Computed values

formula  symmetry  functional  V/N [Å^3/atom]
Ni2FeMn  I-4m2, #119  DFT-PBE  12